Calculated properties

- titanium tungsten oxide (TiWO4) [No. 30]: SCAN (remark: doubtful: it includes the strain energy of another functional's geometry) WO2–TiO2 mixing energy (Pbcn endmembers as reference) 123.4 meV atom⁻¹
- titanium tungsten oxide (TiW3O8) [No. 3]: vdW-DF-cx (remark: doubtful: it includes the strain energy of another functional's geometry) WO2–TiO2 mixing energy (Pbcn endmembers as reference) 69.62 meV atom⁻¹